According to TM, 2H-tantalum disulphide has a D(E) averaged from about 0.4 eV below to about 0.4 eV above EF of 0.626 states/eV per atom.

According to SCAN+rVV10, Pd₃Pt₁₂Cr in #123 has a D(E) averaged from about 0.4 eV below to about 0.4 eV above EF of 1.279 states/eV per atom, a DOS spin polarization near EF of 17.11 % and a max. atomic spin moment ms of 3.034 μB.

According to HSE, an In dopant on a Mo site (InMo) (site 3 of 3) in MoHfN₂ in #149 (1-in-9 replacement) has a D(E) averaged from about 0.4 eV below to about 0.4 eV above EF of 0.250 states/eV per atom.

According to WC, the neutral Ga vacancy (VGa) in GaPd₂Mg in #225 (cell size N_atoms = 32) has a D(E) averaged from about 0.4 eV below to about 0.4 eV above EF of 0.421 states/eV per atom.